DFT results

compound, case, method, "min. N-Mo interatomic distance, d_min [Å]", Bader charge of the N solute [e], volume of the Voronoi polyhedron around the N solute [Å³]
"asymmetric coincidence-site-lattice GB in bcc Mo, Σ = 75, 52.2°, (3 -4 0)/(2 -11 10), with N interstitial", "MLFF-screened site, rank 2 out of 147 counting from the most stable, areal solute concentration 0.67 atoms/nm²", r²SCAN, 2.08, -1.55, 9.9